Simulation summary

compound	symmetry	case	method	remark	volume difference from the pure host crystal per silver atom [Å3]
Cu	Fm-3m	ordered alloy with Ag on 1 of 16 Cu sites, neutral Cu15Ag cell of symmetry Im-3m	r2SCAN meta-GGA	good to about 1 Å³	6.3